{"compound": "substitutional yttrium on an nickel site in a-Ni₅₀Ta₅₀", "system": "unweighted average over sites", "method": "RPBE on r2SCAN geometries", "remark": "not checked against measurements; a learned potential made the glass; only 1 site gave a value; sites were chosen for an easy hop of the host's atom", "barrier to jump into a neighbouring Ni vacancy [eV]": 0.22}